Simulation summary

According to HSE06@PBE, ordered Pb2SnS1.5Se1.5 [Cm] (remark: doubtful: the gap is so narrow that the bands may be crossed or inverted) has a calculated minimum direct energy gap of 0.156 eV.